DFT results

[DFT-r2SCAN] Ta₅TiC₃ (C2/m, monoclinic): theoretical E_gap = 0.00 eV